Simulation summary

an O vacancy near the interface of SiO2 on the polar faces of Al0.25Ga0.75N, 3.0 Å into the amorphous SiO2 from interface 1, the metal face, (0001), of Al0.25Ga0.75N against SiO2, total charge 0, reaction: Si-Si + H2 → Si-H + H-Si / HSE06 + transition-state theory with a kT/h prefactor (remark: one path at one site in one model; an end point may not be fully relaxed; not checked against measurements) / log₁₀ of the forward reaction rate (s⁻¹) including zero-point energy at 125 °C 6.3 / log₁₀ of the forward reaction rate (s⁻¹) including zero-point energy at 400 °C 9.2 / log10 k_r (s⁻¹, ZPE-corrected, T = 125 °C) -10.1 / log10 k_r (s⁻¹, ZPE-corrected, T = 400 °C) -0.5
O vacancy adjacent to the Si(001)/SiO2 interface in model 2, 1.4 Å into the Si from interface 1, total charge 0, reaction: Si-Si + HCl → Si-Cl + H-Si / HSE06 + transition-state theory with a kT/h prefactor (remark: one path at one site in one model; may include a change elsewhere in the stack; not checked against measurements) / log₁₀ of the forward reaction rate (s⁻¹) including zero-point energy at 125 °C -5.3 / log₁₀ of the forward reaction rate (s⁻¹) including zero-point energy at 400 °C 2.3 / log10 k_r (s⁻¹, ZPE-corrected, T = 125 °C) -4.2 / log10 k_r (s⁻¹, ZPE-corrected, T = 400 °C) 3.0
unsaturated bond on a Ga atom bonded to three N atoms, close to the interface of SiO2 on GaN(1-100), 0.7 Å into the GaN from interface 2, total charge 0, reaction: Ga• + HF → Ga-F + H / HSE06 + transition-state theory with a kT/h prefactor (remark: one path at one site in one model; an end point may not be fully relaxed; more than one step, with one saddle converged; not checked against measurements) / log₁₀ of the forward reaction rate (s⁻¹) including zero-point energy at 125 °C -4.5 / log₁₀ of the forward reaction rate (s⁻¹) including zero-point energy at 400 °C 2.8 / log10 k_r (s⁻¹, ZPE-corrected, T = 125 °C) 3.7 / log10 k_r (s⁻¹, ZPE-corrected, T = 400 °C) 7.7
a Si dangling bond (backed by three C) near the interface of SiO2 on the polar faces of 4H-SiC, 0.8 Å into the 4H-SiC from interface 1, the Si face, (0001), of 4H-SiC against SiO2, total charge 0, reaction: among the atoms of Si-H + H2S, a step that breaks Si-H and S-H and forms Si-H, Si-S and O-H / HSE06 + transition-state theory with a kT/h prefactor (remark: one path at one site in one model; a more direct path may be much lower; not checked against measurements) / log₁₀ of the forward reaction rate (s⁻¹) including zero-point energy at 125 °C -4.6 / log₁₀ of the forward reaction rate (s⁻¹) including zero-point energy at 400 °C 2.8 / log10 k_r (s⁻¹, ZPE-corrected, T = 125 °C) 7.3 / log10 k_r (s⁻¹, ZPE-corrected, T = 400 °C) 9.8
an O vacancy near the interface of Al2O3 on cation-terminated In0.5Ga0.5As(001), 1.0 Å into the amorphous Al2O3 from interface 1, the upper cation-terminated (001) face of In0.5Ga0.5As against Al2O3, total charge +2, reaction: H in the O vacancy + H on a nearby anion → the vacancy + H2 / HISS + transition-state theory with a kT/h prefactor (remark: one path at one site in one model; not checked against measurements) / log₁₀ of the forward reaction rate (s⁻¹) including zero-point energy at 125 °C 2.9 / log₁₀ of the forward reaction rate (s⁻¹) including zero-point energy at 400 °C 7.2 / log10 k_r (s⁻¹, ZPE-corrected, T = 125 °C) 8.3 / log10 k_r (s⁻¹, ZPE-corrected, T = 400 °C) 10.4